First-principles data

Within r²SCAN+D4, monoclinic barium bismuth oxide in C2/m (+3% biaxial strain in the (100) plane) is found to have a strain-induced change in total energy of 21.91 meV atom⁻¹ and an average of the two in-plane principal stresses (tension taken as positive) of 6.964 GPa.
As measured, BaS (Fm-3m) has a band gap of 4.0 eV. barium monosulfide in P6₃/mmc was studied in HSE06@PBE, where its theoretical bandgap energy equals 3.30 eV.